Relaxed structures from a DFT study of a Si dangling bond (backed by two C and one O) near the interface of SiO2 on 3C-SiC(001)

They can include metastable forms and reference structures, such as a clean host or a free molecule. Learned potentials proposed many of the starting structures, and made any amorphous part.

A periodic cell (C156H7O146Si230, net moment 1 μB), relaxed in HSE06:
539
Lattice="11.1075 11.1075 0 -11.1075 11.1075 0 -0.1106 0.0159 25.7535" pbc="T T T"
O -0.94 1.254 0.014
O -1.64 7.993 0.039
O -6.166 9.192 0.046
O 4.94 9.192 0.046
O 0.635 10.061 0.026
O -7.664 11.37 0.025
O 3.443 11.371 0.025
O -0.94 12.362 0.014
O -1.641 19.1 0.037
O 0.636 21.166 0.026
Si 0.574 4.377 0.509
Si 3.507 5.711 0.509
Si 0.574 15.485 0.51
Si 3.509 16.818 0.51
Si -3.214 4.884 0.574
Si -5.333 7.924 0.62
Si 5.773 7.925 0.621
Si -2.502 9.247 0.617
Si 8.605 9.246 0.615
Si -3.215 15.992 0.573
Si -8.394 12.661 0.688
Si 2.714 12.662 0.69
Si -1.722 2.439 0.842
Si 1.478 8.863 0.776
Si -0.121 11.215 0.845
Si 10.987 11.214 0.845
Si -4.439 12.109 0.779
Si 6.669 12.108 0.78
Si -1.722 13.547 0.842
Si -5.95 14.463 0.849
Si 1.48 19.972 0.779
Si -0.876 6.851 0.855
Si -6.913 10.288 0.925
Si 4.193 10.289 0.924
Si 5.158 14.462 0.85
Si -0.876 17.958 0.855
C 2.07 5.063 1.576
C -6.498 6.836 1.628
C 4.609 6.836 1.627
C 2.07 16.171 1.576
C -3.908 8.564 1.688
C 7.199 8.564 1.688
C -0.459 3.427 1.783
C -2.188 5.933 1.782
C 0.399 7.757 1.832
C -1.404 10.261 1.798
C 9.703 10.26 1.797
C -9.839 12.044 1.785
C 1.268 12.045 1.785
C -7.286 13.629 1.84
C 3.822 13.629 1.842
C -0.46 14.535 1.783
C -4.634 15.404 1.751
C 6.474 15.404 1.751
C -2.189 17.041 1.781
C 0.399 18.865 1.832
C -8.238 9.441 1.884
C 2.868 9.44 1.881
C -5.603 11.151 1.899
C 5.504 11.151 1.899
C -3.064 12.79 1.87
C 8.044 12.79 1.871
Si 2.919 3.839 2.809
Si -5.577 5.583 2.779
Si 5.53 5.583 2.779
Si 1.27 6.4 2.792
Si -3.075 7.249 2.813
Si -7.351 8.091 2.829
Si 3.756 8.091 2.829
Si 2.919 14.946 2.81
Si 1.27 17.507 2.792
Si -3.075 18.356 2.813
Si 0.416 2.191 2.878
Si -1.319 4.691 2.887
Si -0.511 8.998 2.906
Si -4.728 9.832 2.874
Si 6.379 9.832 2.874
Si -9.041 10.741 2.936
Si 2.066 10.74 2.935
Si -2.229 11.514 2.918
Si 8.879 11.513 2.918
Si 0.416 13.299 2.878
Si -3.858 14.123 2.913
Si 7.25 14.123 2.914
Si -1.32 15.799 2.886
Si -0.511 20.105 2.906
Si -6.452 12.404 2.969
Si 4.655 12.404 2.97
C -0.895 1.298 3.945
C 4.225 4.72 3.881
C -0.022 5.566 3.923
C -4.341 6.429 3.924
C 2.516 7.234 3.929
C -1.794 8.108 3.938
C -6.041 8.957 3.92
C 5.066 8.956 3.92
C -0.895 12.405 3.946
C 4.225 15.828 3.881
C -0.023 16.674 3.923
C -4.341 17.536 3.924
C 2.516 18.342 3.929
C -1.794 19.215 3.938
C 1.673 3.027 3.97
C -2.588 3.859 3.991
C 0.775 9.863 3.978
C -3.481 10.664 4.003
C 7.627 10.663 4.002
C -7.749 11.558 4.018
C 3.358 11.557 4.017
C -5.161 13.28 3.996
C 5.947 13.28 3.996
C 1.673 14.135 3.97
C -2.589 14.967 3.991
C 0.775 20.97 3.978
Si 0.814 4.297 5.042
Si -3.469 5.153 5.031
Si 3.377 5.979 5.014
Si -0.903 6.841 5.015
Si -5.187 7.696 5.027
Si 5.92 7.695 5.026
Si 1.653 8.544 5.017
Si -6.888 10.246 5.042
Si 4.219 10.244 5.041
Si -6.037 14.563 5.031
Si 5.07 14.563 5.03
Si 0.813 15.404 5.042
Si -3.47 16.26 5.031
Si 3.376 17.086 5.014
Si -0.904 17.948 5.015
Si 1.652 19.652 5.017
Si -1.742 2.572 5.053
Si -2.623 9.386 5.057
Si 8.484 9.386 5.056
Si -0.061 11.136 5.058
Si 11.047 11.136 5.058
Si -4.322 11.971 5.064
Si 6.785 11.97 5.063
Si 2.51 12.85 5.069
Si -8.596 12.851 5.07
Si -1.743 13.679 5.054
C -0.465 3.437 6.137
C 2.096 5.144 6.123
C -2.182 5.998 6.12
C -6.467 6.845 6.113
C 4.641 6.844 6.114
C 0.373 7.699 6.106
C -3.906 8.54 6.136
C 7.201 8.539 6.135
C -8.178 9.401 6.117
C 2.93 9.399 6.118
C -1.336 10.257 6.126
C 9.772 10.257 6.125
C -5.61 11.11 6.136
C 5.497 11.108 6.135
C -9.882 11.989 6.143
C 1.224 11.988 6.143
C -3.03 12.823 6.13
C 8.078 12.823 6.129
C -7.309 13.702 6.136
C 3.797 13.701 6.135
C -0.466 14.544 6.137
C -4.754 15.41 6.116
C 6.354 15.41 6.114
C 2.094 16.251 6.122
C -2.183 17.104 6.12
C 0.372 18.806 6.105
Si 0.378 2.155 7.232
Si 2.939 3.867 7.219
Si -1.33 4.718 7.216
Si 5.497 5.573 7.203
Si 1.231 6.426 7.201
Si -3.035 7.272 7.22
Si -7.326 8.125 7.204
Si 3.782 8.124 7.205
Si -0.471 8.982 7.203
Si -4.749 9.83 7.22
Si 6.358 9.829 7.22
Si -9.031 10.694 7.213
Si 2.075 10.693 7.213
Si -2.182 11.538 7.21
Si 8.926 11.538 7.209
Si -6.46 12.404 7.215
Si 4.646 12.403 7.213
Si 0.377 13.262 7.232
Si -3.893 14.116 7.195
Si 7.215 14.116 7.192
Si 2.938 14.973 7.217
Si -1.332 15.824 7.216
Si 5.496 16.681 7.201
Si 1.229 17.532 7.199
Si -3.036 18.379 7.22
Si -0.472 20.089 7.202
C -0.907 1.28 8.3
C 1.66 3.018 8.317
C -2.615 3.85 8.29
C 4.217 4.726 8.293
C -0.043 5.579 8.303
C -4.331 6.412 8.29
C 2.493 7.289 8.293
C -1.738 8.134 8.301
C -6.045 8.981 8.296
C 5.063 8.979 8.298
C 0.794 9.838 8.301
C -3.449 10.682 8.296
C 7.659 10.682 8.294
C -7.754 11.554 8.306
C 3.351 11.553 8.304
C -0.909 12.387 8.302
C -5.164 13.26 8.282
C 5.943 13.259 8.277
C 1.659 14.124 8.316
C -2.616 14.956 8.293
C 4.216 15.832 8.289
C -0.045 16.685 8.302
C -4.331 17.519 8.292
C 2.492 18.396 8.289
C -1.738 19.241 8.3
C 0.794 20.946 8.299
Si -1.762 2.559 9.375
Si 0.803 4.301 9.401
Si -3.478 5.127 9.369
Si 3.344 6.008 9.367
Si -0.883 6.863 9.4
Si -5.184 7.695 9.369
Si 5.925 7.694 9.371
Si 1.639 8.564 9.398
Si -2.579 9.414 9.394
Si 8.529 9.414 9.393
Si -6.902 10.265 9.382
Si 4.204 10.265 9.38
Si -0.065 11.108 9.403
Si 11.044 11.109 9.402
Si -4.295 11.975 9.36
Si 6.812 11.975 9.355
Si -8.601 12.844 9.404
Si 2.505 12.842 9.402
Si -1.763 13.663 9.379
Si -6.023 14.547 9.36
Si 5.084 14.545 9.354
Si 0.801 15.407 9.399
Si -3.479 16.235 9.373
Si 3.341 17.114 9.362
Si -0.885 17.97 9.399
Si 1.638 19.671 9.393
C -2.184 5.983 10.422
C -6.497 6.848 10.439
C 4.614 6.849 10.445
C -3.866 8.536 10.423
C 7.245 8.536 10.425
C -5.585 11.132 10.408
C 5.521 11.133 10.401
C -2.185 17.093 10.425
C -0.489 3.411 10.456
C 2.073 5.192 10.485
C 0.385 7.739 10.536
C -8.207 9.415 10.484
C 2.903 9.414 10.489
C -1.314 10.259 10.546
C 9.794 10.26 10.544
C -9.912 11.98 10.478
C 1.195 11.978 10.478
C -3.016 12.796 10.484
C 8.091 12.8 10.475
C -7.291 13.724 10.458
C 3.817 13.723 10.452
C -0.49 14.518 10.457
C -4.754 15.368 10.472
C 6.352 15.367 10.465
C 2.071 16.299 10.479
C 0.384 18.845 10.53
Si -4.725 9.832 11.446
Si 6.38 9.834 11.441
Si 2.951 3.923 11.537
Si -1.363 4.693 11.494
Si 5.474 5.574 11.513
Si -3.019 7.247 11.51
Si -7.347 8.116 11.545
Si -6.418 12.416 11.491
Si 4.693 12.417 11.485
Si 7.229 14.063 11.547
Si 2.951 15.03 11.528
Si -1.364 15.8 11.496
Si 5.47 16.677 11.503
Si -3.016 18.358 11.519
Si 0.355 2.152 11.578
Si 1.219 6.457 11.634
Si 3.766 8.118 11.553
Si -9.056 10.723 11.563
Si 2.052 10.723 11.566
Si -2.169 11.542 11.648
Si 8.938 11.55 11.637
Si 0.355 13.259 11.577
Si -3.879 14.061 11.554
Si 1.216 17.563 11.629
Si -0.465 8.993 11.69
Si -0.457 20.1 11.686
C -4.343 6.414 12.519
C -6.012 9.002 12.479
C 5.104 9.007 12.486
C -7.715 11.595 12.516
C 3.397 11.598 12.511
C 1.696 14.133 12.546
C -4.337 17.529 12.532
C 1.693 3.026 12.554
C -2.639 3.848 12.601
C -0.119 5.544 12.577
C -3.487 10.617 12.612
C 7.612 10.635 12.592
C -2.638 14.955 12.607
C -0.118 16.65 12.576
C 4.208 4.771 12.678
C -1.76 8.043 12.719
C -5.132 13.2 12.673
C 5.978 13.204 12.669
C 4.204 15.876 12.67
C -1.743 19.152 12.728
C -0.932 1.336 12.818
C 2.504 7.294 12.82
C 0.802 9.925 12.82
C -0.927 12.443 12.826
C 2.497 18.398 12.813
C 0.804 21.028 12.809
Si -5.126 7.758 13.519
Si 6.003 7.775 13.535
Si -6.867 10.287 13.492
Si 4.244 10.294 13.492
Si 0.775 4.267 13.578
Si -3.624 5.079 13.595
Si -8.453 12.924 13.59
Si 2.669 12.934 13.581
Si -6.028 14.537 13.645
Si 5.082 14.542 13.638
Si 0.781 15.374 13.572
Si -3.622 16.186 13.603
Si -2.751 9.277 13.73
Si 8.385 9.32 13.714
Si -4.482 11.73 13.712
Si 6.627 11.735 13.709
Si -1.685 2.802 13.823
Si -1.158 6.559 13.755
Si -1.68 13.913 13.829
Si -1.15 17.662 13.763
Si 0.174 0.255 13.943
Si 3.628 6.15 13.886
Si 1.864 8.772 13.86
Si 3.613 17.249 13.878
Si 1.859 19.876 13.853
Si 0.201 11.385 13.954
O -0.367 3.517 14.433
O -2.481 5.852 14.436
O -6.235 7.037 14.405
O 4.887 7.051 14.415
O -4.017 8.501 14.441
O 7.125 8.534 14.447
O -7.933 9.541 14.414
O 3.178 9.55 14.415
O -5.783 11.033 14.4
O 5.325 11.044 14.4
O -7.258 13.729 14.409
O 3.858 13.736 14.408
O -0.356 14.623 14.432
O -4.831 15.387 14.411
O 6.276 15.391 14.407
O -2.477 16.961 14.442
H 1.702 4.903 14.473
O -9.581 12.161 14.458
O 1.553 12.177 14.461
H 1.714 16.007 14.462
H -1.902 9.783 14.797
O 7.528 11.707 15.05
O -0.258 6.594 15.085
O -3.59 11.735 15.053
O -0.244 17.68 15.09
O -2.56 2.787 15.21
O -2.546 13.909 15.222
O 1.182 8.583 15.309
O 1.166 19.691 15.298
O 3.231 5.708 15.4
O 10.622 11.123 15.427
O 3.219 16.818 15.397
O -0.433 11.172 15.451
Si 0.45 7.486 16.206
Si -3.211 12.792 16.192
Si 7.894 12.776 16.186
Si 0.449 18.592 16.204
Si -0.557 0.725 16.899
O 0.227 2.137 16.935
O 2.08 4.053 16.92
Si 2.662 5.555 16.894
H -5.165 9.579 16.949
Si -0.546 11.864 16.922
O 2.089 15.177 16.937
Si 2.669 16.678 16.898
H 5.935 9.593 16.957
O -4.526 13.176 17.034
O 6.579 13.165 17.027
O 0.219 13.283 16.968
O 1.461 6.618 17.104
O 1.472 17.745 17.111
O -0.646 19.257 17.143
O -0.634 8.159 17.152
O -2.115 12.17 17.179
O 8.99 12.164 17.177
Si 1.169 3.086 17.823
Si 1.184 14.213 17.849
O -5.137 9.565 17.906
O 5.97 9.577 17.914
O -5.364 15.383 17.982
O 5.742 15.375 17.983
O 3.707 5.829 18.094
O -0.048 10.913 18.124
O 3.724 16.955 18.088
O -0.056 22 18.109
O -5.006 6.916 18.191
O 6.071 6.928 18.19
O -2.842 8.319 18.415
Si -5.015 13.869 18.412
Si 6.098 13.861 18.409
O -2.853 19.413 18.406
Si 5.222 5.647 18.645
Si -1.324 7.868 18.577
O -8.945 13.172 18.584
O 2.176 13.177 18.59
Si 5.234 16.753 18.644
Si -1.333 18.967 18.57
Si -4.423 8.343 18.679
Si 6.676 8.346 18.68
O 0.309 4.058 18.794
O 0.34 15.184 18.832
O -1.269 6.277 18.893
O -1.273 17.377 18.888
O -6.314 13.149 19.104
O 4.805 13.139 19.11
O -3.732 13.892 19.394
O 7.388 13.887 19.382
Si -0.501 10.464 19.614
O -0.572 19.93 19.649
Si -0.504 21.562 19.605
Si -0.545 5.077 19.706
O -0.563 8.831 19.656
Si -7.82 13.286 19.724
Si 3.301 13.284 19.732
Si -0.547 16.193 19.721
O -2.001 10.983 19.895
O 9.105 10.977 19.888
O -5.675 16.613 20.244
O 5.433 16.614 20.244
O -4.653 8.573 20.267
O 6.458 8.574 20.269
O 3.125 3.649 20.351
O -1.635 4.132 20.438
O 3.143 14.754 20.357
O -1.636 15.236 20.438
Si -2.924 3.197 20.727
O 0.411 5.896 20.726
O -10.658 11.168 20.699
O 0.451 11.176 20.71
Si -2.927 14.308 20.733
O 0.382 17.027 20.75
O 2.052 8.21 20.884
O -4.439 11.123 20.9
O 6.669 11.123 20.901
O -8.255 12.275 20.914
O 2.86 12.274 20.92
O 2.045 19.324 20.889
O -6.796 9.726 21.132
O 4.312 9.724 21.133
Si -2.855 11.379 21.196
Si 8.255 11.375 21.192
Si -5.194 9.721 21.269
Si 5.914 9.722 21.27
O 2.906 5.894 21.483
Si 1.548 6.759 21.451
O -2.552 12.938 21.514
O 8.561 12.935 21.507
O 2.89 17.003 21.475
Si 1.537 17.876 21.46
O -3.911 4.043 21.656
Si -9.521 11.662 21.742
Si 1.592 11.662 21.749
O -3.904 15.164 21.664
Si -5.188 16.114 21.702
Si 5.924 16.116 21.701
Si 3.208 4.354 21.793
Si 3.209 15.469 21.795
Si -8.098 9.124 21.865
Si 3.011 9.12 21.864
O -2.398 10.394 22.424
O 8.711 10.389 22.42
O -6.408 15.29 22.367
O 4.698 15.311 22.379
O -8.959 10.345 22.472
O 2.149 10.34 22.472
O -4.792 6.249 22.62
O -4.811 17.356 22.626
O -4.772 9.459 22.819
O 6.335 9.461 22.82
O 1.006 1.561 22.898
O 2.141 3.824 22.853
O 1.013 12.667 22.907
O 2.141 14.933 22.852
O 1.128 6.989 23.01
O 1.13 18.106 23.021
O -7.655 8.182 23.104
O 3.448 8.18 23.106
O -2.901 18.903 23.35
O -2.896 7.8 23.353
Si -3.242 9.388 23.381
Si 7.866 9.385 23.379
Si 1.457 2.8 23.87
Si -3.991 6.732 23.912
Si 1.461 13.91 23.873
Si -3.998 17.838 23.911
Si 2.369 7.359 23.986
Si 2.376 18.472 23.99
O 2.985 6.097 24.736
O 2.989 17.205 24.735
O 0.398 3.586 24.82
O 0.4 14.694 24.821
O -3.4 5.578 24.852
O -5.035 7.363 24.946
O 6.071 7.364 24.948
O -3.035 9.869 24.912
O 8.074 9.867 24.909
O -3.405 16.683 24.85
O -8.655 13.474 25.052
O 2.458 13.481 25.056
O 1.936 8.219 25.227
O 1.953 19.332 25.235
H -4.05 11.342 25.441
H 7.059 11.34 25.443
O -2.598 3.559 25.73
O 4.334 4.503 25.745
O -0.227 5.767 25.717
O -5.34 13.326 25.741
O 5.768 13.325 25.742
O -2.598 14.667 25.729
O 4.335 15.611 25.747
O -0.226 16.875 25.718
